## PtSTe on WS2
r2SCAN+rVV10 with HSE06 band edges results
remark: this method failed a lab check: barrier for holes
E_v(WS2) - E_v(PtSTe): -0.805 eV

## 1L-PtTeS/1L-MoxW1−xSe2 (x = 0.5)
r2SCAN+rVV10 with HSE06 band edges results
remark: unreliable, as it has next to no gap; this method failed a lab check: barrier for holes
E_v(Mo0.5W0.5Se2) - E_v(PtTeS): 0.899 eV

## 1L-Bi2Te3/1L-antimonene
r2SCAN+rVV10 with HSE06 band edges results
remark: unreliable, as it has next to no gap; this method failed a lab check: barrier for holes
E_v(antimonene) - E_v(Bi2Te3): 0.696 eV

## 1L-MoxW1−xSe2 (x = 0.25)/1L-MoSSe
r2SCAN+rVV10 with HSE06 band edges results
remark: this method failed a lab check: barrier for holes
E_v(MoSSe) - E_v(Mo0.25W0.75Se2): -0.254 eV

## WTeS on PtSeTe
r2SCAN+rVV10 with HSE06 band edges results
remark: this method failed a lab check: barrier for holes
E_v(PtSeTe) - E_v(WTeS): 1.08 eV

## 1L-In2Se3-tet/1L-HfSSe
r2SCAN+rVV10 with HSE06 band edges results
remark: this method failed a lab check: barrier for holes
E_v(HfSSe) - E_v(In2Se3-tet): -0.668 eV

## 1L-BiOBr/1L-CdI2
r2SCAN+rVV10 with HSE06 band edges results
remark: this method failed a lab check: barrier for holes
E_v(CdI2) - E_v(BiOBr): 1.27 eV

## 1L-PtSTe/1L-WSSe
r2SCAN+rVV10 with HSE06 band edges results
remark: this method failed a lab check: barrier for holes
E_v(WSSe) - E_v(PtSTe): -0.244 eV